Simulation summary

ωB97M-V//ωB97X-D3(BJ) gives gaseous NFCl2 (name: dichlorofluoroamine) a Cl-centred 3p character of the orbital holding the additional electron in the fragmented anion of 93 %, a N-centred 2p character of the orbital holding the additional electron in the fragmented anion of 4 % and an rms radius of the added electron's orbital after fragmentation of the anion of 1.4 angstrom.